Simulation summary

* wurtzite BeS [P63mc], at 16 GPa: r2SCAN relative volume change -12.24 %
* Cd3SeTe5Zn3 [P3m1], under 0.5 GPa pressure: HSE06 relative volume change -1.117 %
* Al3NP2 [P3m1], under 10 GPa pressure: HSE06 relative volume change -7.691 %
* CoRh5 [P4/mmm], under 6 GPa pressure: PBEsol relative volume change -2.036 %
* Ni2Pt7 [P-31m], under 7.5 GPa pressure: r2SCAN relative volume change -2.805 %
* Al3La2Pt [R-3m], under 0.5 GPa pressure: r2SCAN relative volume change -0.555 %
* InGaP2 [P3m1], at 1 GPa: PBEsol relative volume change -1.315 %
* MgCd2WO6 [R3], at 2.5 GPa: r2SCAN relative volume change -1.762 %
* elemental gallium (Ga) [Cmcm], under 9 GPa pressure: PBEsol relative volume change -10.51 %
* Cu4OS3 [I-42m], under 2.5 GPa pressure: r2SCAN relative volume change -2.683 %
* N2Zr3 [R-3m], under 1.5 GPa pressure: r2SCAN relative volume change -0.773 %
* ScNb2Mn3 [P4/mmm], at 4 GPa: r2SCAN (remark: doubtful: the cells may be in different spin or electronic states, so their differences needn't come from the stated change) relative volume change 8.317 %